DFT results

| Formula | System | Theory | Smallest-magnitude principal value of the ¹⁴N hyperfine tensor [MHz] | ¹⁴N HFC principal value Aii (second largest in magnitude) [MHz] | Largest-magnitude principal component of the nitrogen-14 hyperfine interaction [MHz] | Part of the ¹⁴N hyperfine constant a_iso due to core-electron spin polarization [MHz] |
|---|---|---|---|---|---|---|
| 2H-AlN | Zr-vacancy pair (Zr_Al–V_Al), charge 0, spin 1, about Cs symmetry, nucleus: N with 4 Al at 1.89 to 1.90 Å, 2.89 Å from the atom with the most spin, mean of 2 alike | DFT-HSE06 | 0.96 | 0.97 | 4.30 | -1.01 |